First-principles data

| Formula | System | Functional | Remark | ⁶⁷Zn isotropic hf coupling [MHz] | ⁶⁷Zn hyperfine principal value (smallest in magnitude) [MHz] | Intermediate-magnitude principal value of the ⁶⁷Zn hyperfine tensor [MHz] | Largest-magnitude principal value of the ⁶⁷Zn hyperfine tensor [MHz] |
|---|---|---|---|---|---|---|---|
| amorphous InGaZnO4 of low density (5.24 g/cm³) | Zn atom (neighbours O at 1.95, 1.96 and 1.97 Å; nearest metal Zn at 2.79 Å; 2.14 Å from the defect) at an O vacancy holding one H (charge 0; as H on metal; the missing O was bonded to 1 In and 2 Zn; nearest metals Zn at 1.8 Å, In at 1.9 Å, Zn at 2.1 Å, Zn at 2.5 Å and Zn at 3.2 Å) | HSE06 on r²SCAN geometries | not checked against measurements; a learned potential made the glass; the isotropic part lacks core polarization; this form is never the stable one in HSE06 | 34.8 | 29.2 | 31.6 | 43.5 |
| amorphous oxide of Ga and Zn in the atomic ratio 1:2 | Zn atom (neighbours O at 1.90, 1.94 and 2.11 Å; nearest metal Ga at 2.61 Å; 5.11 Å from the defect) at an O vacancy holding one H (charge 0; as H on metal; the missing O was bonded to 1 Ga and 2 Zn; nearest metals Zn at 1.4 Å, Zn at 2.0 Å, Ga at 2.6 Å, Ga at 3.2 Å and Zn at 3.5 Å) | DFT (r2SCAN) | not checked against measurements; a learned potential made the glass; the isotropic part lacks core polarization; this form is never the stable one in HSE06 | 219 | 204 | 211 | 242 |
| a-In–Ga–Zn–O with cation ratio In:Ga:Zn = 1:1:4 | Zn atom (neighbours O at 1.92, 2.04, 2.08 and 2.11 Å; nearest metal Zn at 2.76 Å; 1.85 Å from the defect) at an O vacancy (charge +1; the missing O was bonded to 4 Zn; nearest metals Zn at 1.8 Å, Zn at 1.9 Å, Zn at 2.0 Å, Zn at 3.0 Å and Zn at 3.3 Å) | HSE06 on r²SCAN geometries | not checked against measurements; a learned potential made the glass; it may ionize in a larger cell; the isotropic part lacks core polarization; this form is never the stable one in HSE06 | 32.6 | 28.8 | 31.6 | 37.4 |
| a-In–Ga–Zn–O with cation ratio In:Ga:Zn = 5:1:6 | Zn atom (neighbours O at 1.89, 1.92 and 1.95 Å; nearest metal Zn at 2.77 Å; 1.81 Å from the defect) at an O vacancy (charge +1; the missing O was bonded to 1 In, 1 Ga and 2 Zn; nearest metals Zn at 1.8 Å, Zn at 1.8 Å, In at 2.6 Å, Ga at 2.9 Å and Zn at 3.5 Å) | LAK on r²SCAN geometries | not checked against measurements; a learned potential made the glass; it may ionize in a larger cell; the isotropic part lacks core polarization; this form is never the stable one in HSE06 | 166 | 156 | 158 | 186 |
| amorphous oxide of Ga and Zn in the atomic ratio 1:1 | Zn atom (neighbours O at 2.02, 2.02, 2.08, 2.10 and 2.12 Å; nearest metal Ga at 2.90 Å; 4.94 Å from the defect) at an O vacancy (charge +1; the missing O was bonded to 2 Ga and 1 Zn; nearest metals Ga at 1.6 Å, Ga at 1.8 Å, Zn at 2.5 Å, Ga at 3.0 Å and Zn at 3.3 Å) | HSE06 on r²SCAN geometries | not checked against measurements; a learned potential made the glass; the isotropic part lacks core polarization; this form is never the stable one in HSE06 | 7.6 | 6.8 | 7.3 | 8.8 |
| a-In–Ga–Zn–O with cation ratio In:Ga:Zn = 3:1:1 | Zn atom (neighbours O at 1.91, 1.94, 1.98 and 2.15 Å; H at 1.98 Å; nearest metal Zn at 2.82 Å; 1.98 Å from the defect) at an O vacancy holding two H (charge +1; as two H on metals; the missing O was bonded to 1 In and 3 Zn; nearest metals Zn at 2.0 Å, Zn at 2.1 Å, In at 2.2 Å, Zn at 2.8 Å and Zn at 3.3 Å) | HSE06 on r²SCAN geometries | a learned potential made the glass; the structure isn't a minimum in HSE06; the isotropic part lacks core polarization; this form is never the stable one in HSE06 | -60.6 | -50.8 | -58.4 | -72.5 |
| a-In–Ga–Zn–O with cation ratio In:Ga:Zn = 1:1:2 | Zn atom (neighbours O at 1.83, 1.93 and 2.02 Å; nearest metal Zn at 2.65 Å; 6.43 Å from the defect) at an O vacancy holding one H (charge 0; as H on metal; the missing O was bonded to 1 In, 1 Ga and 2 Zn; nearest metals Zn at 1.9 Å, Ga at 2.0 Å, In at 2.1 Å, Zn at 2.3 Å and Zn at 3.4 Å) | DFT (r2SCAN) | not checked against measurements; a learned potential made the glass; it may ionize in a larger cell; the isotropic part lacks core polarization; this form is never the stable one in HSE06 | 21.1 | 17.3 | 20.3 | 25.6 |
| a-In–Ga–Zn–O with cation ratio In:Ga:Zn = 1:2:1 | Zn atom (neighbours O at 1.94, 1.96, 1.97 and 2.31 Å; H at 1.69 Å; nearest metal Zn at 3.10 Å; 1.69 Å from the defect) at interstitial H (charge 0; as H on metal; nearest metals Zn at 1.7 Å, Zn at 2.6 Å, Ga at 2.9 Å, Ga at 3.2 Å and Zn at 3.3 Å) | LAK on r²SCAN geometries | a learned potential made the glass; the structure isn't a minimum in HSE06; the isotropic part lacks core polarization; this form is never the stable one in HSE06 | -18.3 | 5.3 | -23.7 | -36.5 |
| amorphous In-Ga-Zn oxide (In:Ga:Zn = 1:3:6) | Zn atom (neighbours O at 1.88, 1.92 and 2.03 Å; H at 1.72 Å; nearest metal Zn at 2.69 Å; 1.72 Å from the defect) at an O vacancy holding two H (charge +1; as two H on metals; the missing O was bonded to 4 Zn; nearest metals Zn at 1.8 Å, Zn at 2.1 Å, Zn at 2.5 Å, Zn at 2.8 Å and Ga at 3.4 Å) | HSE06 on r²SCAN geometries | a learned potential made the glass; the structure isn't a minimum in HSE06; the isotropic part lacks core polarization; this form is never the stable one in HSE06 | -28.4 | -19.0 | -30.1 | -36.0 |
| amorphous oxide of Ga and Zn in the atomic ratio 1:5 | Zn atom (neighbours O at 1.90, 1.94, 2.04 and 2.16 Å; nearest metal Zn at 3.15 Å; 5.84 Å from the defect) at an O vacancy holding one H (charge 0; as H on metal; the missing O was bonded to 5 Zn; nearest metals Zn at 2.0 Å, Zn at 2.2 Å, Zn at 2.2 Å, Zn at 2.4 Å and Zn at 2.4 Å) | DFT (r2SCAN) | not checked against measurements; a learned potential made the glass; it may ionize in a larger cell; the isotropic part lacks core polarization; this form is never the stable one in HSE06 | 23.8 | 23.1 | 23.4 | 24.8 |
| amorphous In-Zn oxide (In:Zn = 1:2) | Zn atom (neighbours O at 1.87, 1.99 and 2.04 Å; nearest metal In at 2.66 Å; 3.06 Å from the defect) at an O vacancy holding one H (charge 0; as H on metal; the missing O was bonded to 3 Zn; nearest metals Zn at 1.6 Å, Zn at 1.7 Å, Zn at 2.8 Å, Zn at 3.1 Å and In at 3.2 Å) | HSE06 on r²SCAN geometries | not checked against measurements; a learned potential made the glass; the isotropic part lacks core polarization; this form is never the stable one in HSE06 | 318 | 305 | 307 | 343 |
| amorphous oxide of Ga and Zn in the atomic ratio 2:1 | Zn atom (neighbours O at 1.94, 1.95 and 2.00 Å; nearest metal Ga at 2.94 Å; 2.58 Å from the defect) at an O vacancy (charge +1; the missing O was bonded to 2 Ga and 2 Zn; nearest metals Ga at 2.2 Å, Ga at 2.3 Å, Zn at 2.4 Å, Zn at 2.6 Å and Ga at 3.5 Å) | HSE06 on r²SCAN geometries | not checked against measurements; a learned potential made the glass; the isotropic part lacks core polarization; this form is never the stable one in HSE06 | 81.6 | 74.8 | 76.8 | 93.2 |
| a-In–Ga–Zn–O with cation ratio In:Ga:Zn = 1:3:2 | Zn atom (neighbours O at 1.89, 1.90, 2.12 and 2.19 Å; nearest metal Ga at 2.87 Å; 3.87 Å from the defect) at an O vacancy (charge +1; the missing O was bonded to 2 Ga and 1 Zn; nearest metals Ga at 1.9 Å, Ga at 1.9 Å, Zn at 2.8 Å, Ga at 3.2 Å and Ga at 3.3 Å) | DFT (r2SCAN) | not checked against measurements; a learned potential made the glass; the isotropic part lacks core polarization; this form is never the stable one in HSE06 | -5.1 | -4.9 | -5.1 | -5.4 |
| amorphous In-Zn oxide (In:Zn = 1:1) | Zn atom (neighbours O at 1.86, 1.93 and 2.12 Å; nearest metal In at 2.89 Å; 1.92 Å from the defect) at an O vacancy (charge +1; the missing O was bonded to 2 In and 2 Zn; nearest metals Zn at 1.9 Å, In at 2.0 Å, In at 2.1 Å, Zn at 2.3 Å and Zn at 3.1 Å) | DFT (r2SCAN) | not checked against measurements; a learned potential made the glass; it may ionize in a larger cell; the isotropic part lacks core polarization; this form is never the stable one in HSE06 | 112 | 103 | 107 | 124 |
| a-In–Ga–Zn–O with cation ratio In:Ga:Zn = 2:1:3 | Zn atom (neighbours O at 1.89, 1.99, 2.02 and 2.04 Å; nearest metal In at 3.03 Å; 5.02 Å from the defect) at an O vacancy holding one H (charge 0; as H on metal; the missing O was bonded to 2 In and 2 Zn; nearest metals Zn at 1.9 Å, In at 2.0 Å, Zn at 2.0 Å, In at 2.5 Å and In at 3.5 Å) | HSE06 on r²SCAN geometries | not checked against measurements; a learned potential made the glass; it may ionize in a larger cell; the isotropic part lacks core polarization; this form is never the stable one in HSE06 | 25.6 | 24.7 | 24.9 | 27.3 |
| amorphous oxide of Ga and Zn in the atomic ratio 5:1 | Zn atom (neighbours O at 1.91, 2.00, 2.06, 2.16 and 2.34 Å; nearest metal Ga at 2.81 Å; 6.13 Å from the defect) at an O vacancy holding one H (charge 0; as H on metal; the missing O was bonded to 3 Ga; nearest metals Ga at 1.8 Å, Ga at 1.9 Å, Ga at 2.3 Å, Ga at 2.9 Å and Ga at 3.3 Å) | HSE06 on r²SCAN geometries | not checked against measurements; a learned potential made the glass; the isotropic part lacks core polarization; this form is never the stable one in HSE06 | 30.8 | 29.6 | 30.2 | 32.6 |
| amorphous In-Zn oxide (In:Zn = 1:5) | Zn atom (neighbours O at 1.96, 1.98, 2.01 and 2.12 Å; H at 1.76 Å; nearest metal Zn at 2.68 Å; 1.76 Å from the defect) at interstitial H (charge 0; as H on metal; nearest metals Zn at 1.7 Å, Zn at 1.8 Å, Zn at 2.9 Å, Zn at 3.2 Å and Zn at 3.2 Å) | LAK on r²SCAN geometries | a learned potential made the glass; the isotropic part lacks core polarization; this form is never the stable one in HSE06 | -37.4 | -26.8 | -32.1 | -53.5 |
| a-In–Ga–Zn–O with cation ratio In:Ga:Zn = 1:4:1 | Zn atom (neighbours O at 1.91, 1.96 and 1.96 Å; nearest metal Ga at 2.61 Å; 4.74 Å from the defect) at an O vacancy holding one H (charge 0; as H on metal; the missing O was bonded to 1 In, 1 Ga and 2 Zn; nearest metals Zn at 1.7 Å, Zn at 1.9 Å, Ga at 2.2 Å, In at 2.4 Å and Ga at 3.5 Å) | DFT (r2SCAN) | not checked against measurements; a learned potential made the glass; the isotropic part lacks core polarization; this form is never the stable one in HSE06 | 178 | 165 | 167 | 201 |
| a-In–Ga–Zn–O with cation ratio In:Ga:Zn = 3:1:2 | Zn atom (neighbours O at 1.90, 1.97 and 1.99 Å; nearest metal Ga at 2.68 Å; 1.96 Å from the defect) at an O vacancy (charge +1; the missing O was bonded to 1 In, 1 Ga and 2 Zn; nearest metals Ga at 1.9 Å, Zn at 2.0 Å, Zn at 2.4 Å, In at 2.6 Å and In at 3.4 Å) | HSE06 on r²SCAN geometries | not checked against measurements; a learned potential made the glass; the isotropic part lacks core polarization; this form is never the stable one in HSE06 | 184 | 172 | 174 | 205 |